Formula  Space group  Method  Mean interband ε″ (800–2500 nm)
ZrRhPd  Cm  r²SCAN  31